{"formula": "tetragonal Al4CON2", "sg": "I-42m, no. 121", "case": "holes", "xc": "HSE06 + spin-orbit coupling", "peak τ-scaled power factor σS²/τ at room temperature [×10¹⁰ W/(m K² s)]": 13, "peak τ-scaled power factor σS²/τ at 600 K [×10¹⁰ W/(m K² s)]": 34, "peak τ-scaled power factor σS²/τ at 900 K [×10¹⁰ W/(m K² s)]": 54}
{"formula": "BiTa2O6F", "sg": "Imma", "case": "electrons", "xc": "HSE06 + spin-orbit coupling", "maximum power factor divided by relaxation time at room temperature with a Seebeck coefficient magnitude of at least 100 μV/K [×10¹⁰ W/(m K² s)]": 3.4}
{"formula": "MgCd4Se5", "sg": "R3m", "case": "holes", "xc": "r2SCAN + spin-orbit coupling", "maximum power factor divided by relaxation time at room temperature with a Seebeck coefficient magnitude of at least 100 μV/K [×10¹⁰ W/(m K² s)]": 3.2, "maximum power factor divided by relaxation time at 600 K with a Seebeck coefficient magnitude of at least 100 μV/K [×10¹⁰ W/(m K² s)]": 14}
{"formula": "rhombohedral Ba2PrSbO6", "sg": "R-3, no. 148", "case": "electrons", "xc": "HSE06 hybrid DFT", "maximum power factor divided by relaxation time at room temperature with a Seebeck coefficient magnitude of at least 100 μV/K [×10¹⁰ W/(m K² s)]": 9.5}